DFT results

At the HSE06 on r2SCAN geometries level, a Zn atom (with a share of the trapped electrons; neighbours O at 1.87 and 2.07 Å; H at 2.20 Å; nearest metal Ga at 2.32 Å; 1.87 Å from the defect) at an O vacancy holding one H (charge -1; as H on metal; the missing O was bonded to 1 Ga and 2 Zn; nearest metals Zn at 1.9 Å, Ga at 2.0 Å, Zn at 2.1 Å, Ga at 2.6 Å and Zn at 2.9 Å) in amorphous form of InGaZnO4 (remark: such values missed their lab check; a learned potential made the glass; metals trap two of the electrons, and in HSE06 such forms are almost never as stable as charge +1; includes a lasting rearrangement of the glass; the sign means little, as η is near 1) shows a C_Q(⁶⁷Zn) of -45.5 MHz and an electric field gradient asymmetry parameter of 0.94.
According to LAK on r2SCAN geometries, a Zn atom (bonded to 3 O and 1 H; to 3 O without the defect; 1.75 Å from the defect) at interstitial H (charge -1; as H on metal; nearest metals Zn at 1.7 Å, Zn at 1.7 Å, Zn at 2.9 Å, Ga at 3.0 Å and Zn at 3.3 Å) in amorphous In-Ga-Zn oxide (In:Ga:Zn = 1:3:6) (remark: such values missed their lab check; a learned potential made the glass; usually not the lowest form at this charge; includes a lasting rearrangement of the glass) has a C_Q(⁶⁷Zn) of 41.3 MHz.
According to LAK on r2SCAN geometries, a Zn atom (bonded to 4 O; to 5 O without the defect; 2.73 Å from the defect) at an O vacancy (charge 0; the missing O was bonded to 1 In, 1 Ga and 1 Zn; nearest metals In at 1.4 Å, Zn at 1.9 Å, Zn at 2.7 Å, Ga at 3.1 Å and In at 3.4 Å) in amorphous InGaZnO_x (In/Ga/Zn molar ratio 4/2/3) (remark: such values missed their lab check; a learned potential made the glass) has a C_Q(⁶⁷Zn) of 40.9 MHz.
According to HSE06 on r2SCAN geometries, a Zn atom (neighbours O at 1.88, 1.89 and 1.93 Å; nearest metal Ga at 2.77 Å; 2.05 Å from the defect) at an O vacancy (charge +2; the missing O was bonded to 1 In and 3 Zn; nearest metals Zn at 1.9 Å, Zn at 2.1 Å, In at 2.2 Å, Zn at 2.5 Å and Zn at 3.6 Å) in amorphous InGaZnO_x (In/Ga/Zn molar ratio 1/1/4) (remark: such values missed their lab check; a learned potential made the glass) has a C_Q(⁶⁷Zn) of 52.7 MHz and an electric field gradient asymmetry parameter of 0.23.